DFT (r2SCAN) run on AgHf3Ti8S16 in P-3m1 finished: volume = 18.8 Å³/atom
DFT (r2SCAN) run on TlAgMgHgS4 in I-4 finished: volume = 25.0 Å³/atom